| compound | symmetry | theory | result |
|---|---|---|---|
| Tl2BiGaO4 | Pmn2_1 | r2SCAN+rVV10 | nearest neighbours (Ga–O) 1.82 Å; nearest neighbours (Bi–O) 2.10 Å; nearest neighbours (Tl–O) 2.41 Å |
| BaRh2Ge2 | P2_1/c | DFT-r2SCAN | nearest neighbours (Rh–Ge) 2.38 Å; nearest neighbours (Ba–Rh) 3.25 Å |
| MoPd8 | I4/mmm | DFT-r2SCAN | nearest neighbours (Pd–Pd) 2.68 Å; nearest neighbours (Mo–Pd) 2.71 Å |
| FrKSe5 | Cm | r2SCAN+rVV10 | nearest neighbours (Se–Se) 2.37 Å; nearest neighbours (K–Se) 3.37 Å; nearest neighbours (Fr–Se) 3.56 Å |
| KSrCrBr6 | P-31c | r2SCAN+U+rVV10 | nearest neighbours (Cr–Br) 2.53 Å; nearest neighbours (Sr–Br) 3.03 Å; nearest neighbours (K–Br) 3.22 Å |
| CsTlSiTe2S | C2/m | r2SCAN+rVV10 | nearest neighbours (Si–S) 2.19 Å; nearest neighbours (Si–Te) 2.46 Å; nearest neighbours (Tl–Te) 3.16 Å; nearest neighbours (Cs–S) 3.59 Å |
| Ti5Co6Al | Immm | DFT-r2SCAN | nearest neighbours (Ti–Co) 2.54 Å; nearest neighbours (Co–Al) 2.59 Å |
| CaMgSn6 | P4/mmm | DFT-r2SCAN | nearest neighbours (Mg–Sn) 3.27 Å; nearest neighbours (Sn–Sn) 3.27 Å; nearest neighbours (Ca–Sn) 3.33 Å |
| Ca2PdIn | P4/mmm | DFT-r2SCAN | nearest neighbours (Ca–Pd) 3.06 Å; nearest neighbours (Ca–In) 3.32 Å |
| CaBi2TcO6 | P2_1/c | DFT-r2SCAN | nearest neighbours (Tc–O) 2.03 Å; nearest neighbours (Bi–O) 2.18 Å; nearest neighbours (Ca–O) 2.33 Å |
| Ca2Sb2O2Se3 | C2/m | DFT-r2SCAN | nearest neighbours (Sb–O) 1.98 Å; nearest neighbours (Ca–O) 2.33 Å; nearest neighbours (Sb–Se) 2.80 Å |
| Mg2ScUO6 | R3 | r2SCAN+U | nearest neighbours (Mg–O) 2.03 Å; nearest neighbours (Sc–O) 2.10 Å; nearest neighbours (U–O) 2.14 Å |
| BiP5O14 | Pnma | DFT-r2SCAN | nearest neighbours (P–O) 1.46 Å; nearest neighbours (Bi–O) 2.32 Å |
| Ta6Cr3Fe3C2 | Imm2 | DFT-r2SCAN | nearest neighbours (Ta–C) 2.16 Å; nearest neighbours (Cr–Cr) 2.42 Å; nearest neighbours (Cr–Fe) 2.43 Å |
| Ca2PtZn7 | P-4m2 | DFT-r2SCAN | nearest neighbours (Zn–Zn) 2.48 Å; nearest neighbours (Pt–Zn) 2.54 Å; nearest neighbours (Ca–Zn) 3.13 Å |
| BaPdSc2Se4 | Cmcm | DFT-r2SCAN | nearest neighbours (Pd–Se) 2.50 Å; nearest neighbours (Sc–Se) 2.69 Å; nearest neighbours (Ba–Se) 3.10 Å |
| YAu | Pnma | DFT-r2SCAN | nearest neighbours (Y–Au) 2.99 Å |
| Zn2MnWO6 | R3 | r2SCAN+U | nearest neighbours (W–O) 1.85 Å; nearest neighbours (Zn–O) 1.91 Å; nearest neighbours (Mn–O) 2.11 Å |
| Eu2Pt3Sn5 | Cmc2_1 | DFT-r2SCAN | nearest neighbours (Pt–Sn) 2.66 Å; nearest neighbours (Eu–Pt) 2.96 Å; nearest neighbours (Eu–Sn) 3.20 Å |
| perovskite DyGaO3 | - | DFT-r2SCAN | nearest neighbours (Ga–O) 1.97 Å; nearest neighbours (Dy–O) 2.24 Å |
| VPt12In3 | P4/mmm | DFT-r2SCAN | nearest neighbours (Pt–Pt) 2.72 Å; nearest neighbours (V–Pt) 2.72 Å; nearest neighbours (Pt–In) 2.82 Å |
| BaYCuTe2S | Cmcm | r2SCAN+rVV10 | nearest neighbours (Cu–S) 2.44 Å; nearest neighbours (Cu–Te) 2.63 Å; nearest neighbours (Y–S) 2.78 Å; nearest neighbours (Ba–S) 3.22 Å |
| LiAc2NbO6 | P21/c | DFT-r2SCAN | nearest neighbours (Nb–O) 1.99 Å; nearest neighbours (Li–O) 2.15 Å; nearest neighbours (Ac–O) 2.51 Å |
| Ag5ZnAl6 | Cmmm | DFT-r2SCAN | nearest neighbours (Ag–Al) 2.81 Å; nearest neighbours (Zn–Al) 2.82 Å; nearest neighbours (Ag–Ag) 2.85 Å |